β-Si3N4(0001) with 6.0 Cl and 6.0 NH per nm², surface N atom (bonded to H and 2 Si; 1.9 Å below the surface's top heavy atom; one of 9 alike) / r2SCAN on r2SCAN+rVV10 geometries / Bader charge of N (ground state) -2.01 e / Bader charge of N (with the core hole, counting its charge) -1.59 e